Within GGA-PBEsol, CsLuSTe (R3m) is found to have a m_h* (harmonic average over directions) of 0.339 m₀, a polycrystalline shear modulus in the Voigt-Reuss-Hill approximation of 23.47 GPa, an aggregate Young's modulus Y (VRH) of 58.44 GPa, a single-crystal elastic constant C11 of 68.86 GPa and a single-crystal elastic constant C12 of 18.88 GPa.
ZnCd3Zr4Bi4 (I4mm) was studied in PET-OMat-S (machine-learned potential), where its average volume per atom equals 25.3 Å3/atom.